Simulation summary

Calculations on single Rh atom on freestanding monolayer 1H-MoTe2 with an O_Te substitutional defect in the upper face with HSE06+rVV10 on r2SCAN+rVV10 geometries (remark: not checked against measurements; a trap on the path costs more to leave; from below, a trap on the path costs more to leave) yield a through-sheet diffusion barrier from above, starting at the landing site of 0.55 eV and an energy barrier for penetration through the sheet from below, measured from the landing site of 0.71 eV.
Calculations on an Mn atom adsorbed on free-standing graphene containing a divacancy with 4 O-for-C substitutions around its edge with HSE06+rVV10 on r2SCAN+rVV10 geometries (remark: not checked against measurements; assumes that the spin changes freely) yield an energy barrier for passing through the monolayer from the landing site of 1.56 eV.
Calculations on one Mo atom on free-standing pristine monolayer 1T-PtS2 with RPBE on r2SCAN+rVV10 geometries (remark: not checked against measurements; a trap on the path costs more to leave; this method shows no barrier at that structure) yield an energy barrier for passing through the monolayer from the landing site of -0.01 eV.
Calculations on one Y atom on free-standing graphene with a six-atom hole (one ring) whose 6 rim atoms are replaced by N with r2SCAN+rVV10 (remark: not checked against measurements; the atom falls into the opening, which then holds it; leaving the opening costs more) yield an energy barrier for passing through the monolayer from the landing site of 0.00 eV.